Simulation summary

Q: What does DFT (r2SCAN) give for a Zn atom (bonded to 4 O; 3.88 Å from the defect) at interstitial H (charge +1; as a hydroxyl; nearest metals In at 2.6 Å, In at 2.7 Å, In at 3.0 Å, In at 3.1 Å and In at 3.1 Å) in amorphous In-Zn oxide (In:Zn = 2:1) (remark: not checked against measurements; a learned potential made the glass; includes a lasting rearrangement of the glass; without the cell's charged background, about 0.2 eV higher per unit of positive charge; with the core hole its sign may differ)?
A: The Zn 1s binding energy shift in the initial-state approximation, relative to the Zn mean in the pristine film is -0.03 eV and the initial-state contribution to the Zn 1s binding energy shift, referenced to the same atom with no defect present is -0.04 eV.

Task: estimate the DFT (r2SCAN) result for a Zn atom (neighbours O at 1.93, 1.98, 2.23 and 2.36 Å; H at 1.69 Å; nearest metal Zn at 2.74 Å; 1.69 Å from the defect) at interstitial H (charge -1; as H on metal; nearest metals Zn at 1.7 Å, Zn at 1.7 Å, Zn at 2.8 Å, Zn at 3.1 Å and Ga at 3.2 Å) in a-GaZnO (Ga:Zn = 1:1) (remark: not checked against measurements; a learned potential made the glass; usually not the lowest form at this charge; without the cell's charged background, about 0.2 eV higher per unit of positive charge; with the core hole its sign may differ).
Answer: Zn 1s binding energy shift in the initial-state approximation, relative to the Zn mean in the pristine film 0.20 eV and initial-state contribution to the Zn 1s binding energy shift, referenced to the same atom with no defect present -0.17 eV

Q: What does DFT (r2SCAN) give for a Zn atom (bonded to 3 O; to 4 O without the defect; 3.83 Å from the defect) at an O vacancy (charge 0; the missing O was bonded to 1 Ga and 3 Zn; nearest metals Zn at 1.4 Å, Zn at 1.8 Å, Zn at 1.8 Å, Ga at 3.2 Å and Zn at 3.2 Å) in amorphous Ga-Zn oxide (Ga:Zn = 1:2) (remark: not checked against measurements; a learned potential made the glass; includes a lasting rearrangement of the glass; with the core hole its sign may differ)?
A: The Zn 1s binding energy shift in the initial-state approximation, relative to the Zn mean in the pristine film is 0.51 eV and the initial-state contribution to the Zn 1s binding energy shift, referenced to the same atom with no defect present is 0.49 eV.

Q: What does DFT (r2SCAN) give for a Zn atom (bonded to 4 O; 3.74 Å from the defect) at an O vacancy with one H 2.7 Å away (charge -1; as H on metal; the missing O was bonded to 1 In, 1 Ga and 1 Zn; the metals nearest to the vacant site are Ga at 1.6 Å, Zn at 1.7 Å, In at 2.3 Å, Zn at 3.2 Å and Zn at 3.7 Å) in amorphous indium gallium zinc oxide with an atomic ratio of In:Ga:Zn = 5:1:6 (remark: not checked against measurements; a learned potential made the glass; it may ionize in a larger cell; metals trap two of the electrons, and in HSE06 such forms are almost never as stable as charge +1; without the cell's charged background, about 0.2 eV higher per unit of positive charge; with the core hole its sign may differ)?
A: The Zn 1s binding energy shift in the initial-state approximation, relative to the Zn mean in the pristine film is -0.04 eV and the initial-state contribution to the Zn 1s binding energy shift, referenced to the same atom with no defect present is 0.04 eV.

Task: estimate the DFT (r2SCAN) result for a Zn atom (bonded to 3 O; 2.86 Å from the defect) at interstitial H (charge -1; as H on metal; nearest metals Ga at 1.6 Å, Ga at 2.6 Å, Ga at 2.7 Å, Ga at 2.8 Å and Zn at 2.9 Å) in a-GaZnO (Ga:Zn = 5:1) (remark: not checked against measurements; a learned potential made the glass; usually not the lowest form at this charge; without the cell's charged background, about 0.2 eV higher per unit of positive charge; with the core hole its sign may differ).
Answer: Zn 1s binding energy shift in the initial-state approximation, relative to the Zn mean in the pristine film 0.70 eV and initial-state contribution to the Zn 1s binding energy shift, referenced to the same atom with no defect present 0.23 eV

Q: What does DFT (r2SCAN) give for a Zn atom (bonded to 4 O; 2.50 Å from the defect) at an O vacancy holding two H (charge +2; as one H on metal and a hydroxyl; the missing O was bonded to 1 In and 2 Zn; nearest metals Zn at 1.9 Å, Zn at 2.0 Å, In at 2.1 Å, In at 3.3 Å and Ga at 3.4 Å) in amorphous indium gallium zinc oxide with an atomic ratio of In:Ga:Zn = 3:1:2 (remark: not checked against measurements; a learned potential made the glass; without the cell's charged background, about 0.2 eV higher per unit of positive charge; with the core hole its sign may differ)?
A: The Zn 1s binding energy shift in the initial-state approximation, relative to the Zn mean in the pristine film is 0.22 eV and the initial-state contribution to the Zn 1s binding energy shift, referenced to the same atom with no defect present is 0.17 eV.

Task: estimate the DFT (r2SCAN) result for a Zn atom (neighbours O at 1.96, 1.99, 2.04 and 2.04 Å; nearest metal Ga at 2.66 Å; 2.51 Å from the defect) at interstitial H (charge +1; as a hydroxyl; nearest metals Ga at 2.3 Å, Ga at 2.4 Å, Zn at 2.5 Å, Zn at 2.6 Å and Ga at 3.1 Å) in amorphous indium gallium zinc oxide with an atomic ratio of In:Ga:Zn = 1:4:1 (remark: not checked against measurements; a learned potential made the glass; without the cell's charged background, about 0.2 eV higher per unit of positive charge; with the core hole its sign may differ).
Answer: Zn 1s binding energy shift in the initial-state approximation, relative to the Zn mean in the pristine film 0.05 eV and initial-state contribution to the Zn 1s binding energy shift, referenced to the same atom with no defect present 0.46 eV

Task: estimate the DFT (r2SCAN) result for a Zn atom (bonded to 4 O; 2.39 Å from the defect) at interstitial H (charge +1; as a hydroxyl; nearest metals Zn at 2.4 Å, Zn at 2.5 Å, Zn at 2.5 Å, Zn at 2.6 Å and In at 2.7 Å) in a-InZnO (In:Zn = 1:5) (remark: not checked against measurements; a learned potential made the glass; without the cell's charged background, about 0.2 eV higher per unit of positive charge; with the core hole its sign may differ).
Answer: Zn 1s binding energy shift in the initial-state approximation, relative to the Zn mean in the pristine film -0.21 eV and initial-state contribution to the Zn 1s binding energy shift, referenced to the same atom with no defect present -0.04 eV

Q: What does DFT (r2SCAN) give for a Zn atom (bonded to 4 O; 2.80 Å from the defect) at an O vacancy (charge +2; the missing O was bonded to 2 In and 2 Zn; nearest metals Zn at 2.1 Å, Zn at 2.3 Å, In at 2.4 Å, In at 2.4 Å and Zn at 2.8 Å) in a-InZnO (In:Zn = 1:2) (remark: not checked against measurements; a learned potential made the glass; includes a lasting rearrangement of the glass; without the cell's charged background, about 0.2 eV higher per unit of positive charge; with the core hole its sign may differ)?
A: The Zn 1s binding energy shift in the initial-state approximation, relative to the Zn mean in the pristine film is 0.23 eV and the initial-state contribution to the Zn 1s binding energy shift, referenced to the same atom with no defect present is 0.49 eV.

Q: What does DFT (r2SCAN) give for a Zn atom (bonded to 4 O; 2.53 Å from the defect) at interstitial H (charge +1; as a hydroxyl; nearest metals Zn at 2.5 Å, In at 2.6 Å, In at 2.7 Å, In at 2.9 Å and In at 3.1 Å) in amorphous In-Zn oxide (In:Zn = 5:1) (remark: not checked against measurements; a learned potential made the glass; without the cell's charged background, about 0.2 eV higher per unit of positive charge; with the core hole its sign may differ)?
A: The Zn 1s binding energy shift in the initial-state approximation, relative to the Zn mean in the pristine film is 0.02 eV and the initial-state contribution to the Zn 1s binding energy shift, referenced to the same atom with no defect present is -0.02 eV.

Q: What does DFT (r2SCAN) give for a Zn atom (bonded to 4 O; 3.32 Å from the defect) at interstitial H (charge +1; as a hydroxyl; nearest metals Zn at 2.3 Å, Ga at 2.5 Å, Ga at 2.6 Å, In at 2.6 Å and In at 2.9 Å) in amorphous indium gallium zinc oxide with an atomic ratio of In:Ga:Zn = 2:1:3 (remark: not checked against measurements; a learned potential made the glass; without the cell's charged background, about 0.2 eV higher per unit of positive charge; with the core hole its sign may differ)?
A: The Zn 1s binding energy shift in the initial-state approximation, relative to the Zn mean in the pristine film is -0.17 eV and the initial-state contribution to the Zn 1s binding energy shift, referenced to the same atom with no defect present is 0.00 eV.

Q: What does DFT (r2SCAN) give for a Zn atom (bonded to 3 O; 3.97 Å from the defect) at an O vacancy with one H 4.1 Å away (charge +1; as H on metal; the missing O was bonded to 2 Ga and 1 Zn; the metals nearest to the vacant site are Zn at 2.0 Å, Ga at 2.5 Å, Ga at 3.3 Å, In at 3.6 Å and In at 3.7 Å) in low-density amorphous InGaZnO4 (4.75 g/cm³) (remark: not checked against measurements; a learned potential made the glass; includes a lasting rearrangement of the glass; without the cell's charged background, about 0.2 eV higher per unit of positive charge; with the core hole its sign may differ)?
A: The Zn 1s binding energy shift in the initial-state approximation, relative to the Zn mean in the pristine film is 0.48 eV and the initial-state contribution to the Zn 1s binding energy shift, referenced to the same atom with no defect present is 0.05 eV.

Q: What does DFT (r2SCAN) give for a Zn atom (bonded to 4 O; 3.50 Å from the defect) at an O vacancy (charge +2; the missing O was bonded to 4 Zn; nearest metals Zn at 2.1 Å, Zn at 2.6 Å, Zn at 2.8 Å, Zn at 2.9 Å and Ga at 3.5 Å) in amorphous indium gallium zinc oxide with an atomic ratio of In:Ga:Zn = 1:3:6 (remark: not checked against measurements; a learned potential made the glass; without the cell's charged background, about 0.2 eV higher per unit of positive charge; with the core hole its sign may differ)?
A: The Zn 1s binding energy shift in the initial-state approximation, relative to the Zn mean in the pristine film is 0.10 eV and the initial-state contribution to the Zn 1s binding energy shift, referenced to the same atom with no defect present is 0.53 eV.

Task: estimate the DFT (r2SCAN) result for a Zn atom (bonded to 4 O; 3.63 Å from the defect) at an O vacancy (charge 0; the missing O was bonded to 3 In; nearest metals In at 2.1 Å, In at 2.2 Å, In at 2.8 Å, In at 3.6 Å and In at 3.6 Å) in amorphous indium gallium zinc oxide with an atomic ratio of In:Ga:Zn = 10:1:1 (remark: not checked against measurements; a learned potential made the glass; it may ionize in a larger cell; includes a lasting rearrangement of the glass; with the core hole its sign may differ).
Answer: Zn 1s binding energy shift in the initial-state approximation, relative to the Zn mean in the pristine film -0.37 eV and initial-state contribution to the Zn 1s binding energy shift, referenced to the same atom with no defect present -0.09 eV

Q: What does DFT (r2SCAN) give for a Zn atom (bonded to 5 O; to 4 O without the defect; 2.70 Å from the defect) at interstitial H (charge -1; as H on metal; nearest metals Zn at 1.6 Å, In at 2.0 Å, Zn at 2.7 Å, Zn at 2.8 Å and Zn at 3.1 Å) in amorphous indium gallium zinc oxide with an atomic ratio of In:Ga:Zn = 4:2:3 (remark: not checked against measurements; a learned potential made the glass; usually not the lowest form at this charge; includes a lasting rearrangement of the glass; without the cell's charged background, about 0.2 eV higher per unit of positive charge; with the core hole its sign may differ)?
A: The Zn 1s binding energy shift in the initial-state approximation, relative to the Zn mean in the pristine film is -0.12 eV and the initial-state contribution to the Zn 1s binding energy shift, referenced to the same atom with no defect present is -0.29 eV.

Task: estimate the DFT (r2SCAN) result for a Zn atom (bonded to 4 O; to 5 O without the defect; 2.51 Å from the defect) at an O vacancy (charge +2; the missing O was bonded to 2 In and 2 Zn; nearest metals In at 2.3 Å, In at 2.5 Å, Zn at 2.5 Å, Zn at 2.7 Å and Zn at 2.8 Å) in amorphous In-Ga-Zn oxide (In:Ga:Zn = 5:1:3) (remark: not checked against measurements; a learned potential made the glass; includes a lasting rearrangement of the glass; without the cell's charged background, about 0.2 eV higher per unit of positive charge; with the core hole its sign may differ).
Answer: Zn 1s binding energy shift in the initial-state approximation, relative to the Zn mean in the pristine film 0.01 eV and initial-state contribution to the Zn 1s binding energy shift, referenced to the same atom with no defect present 0.21 eV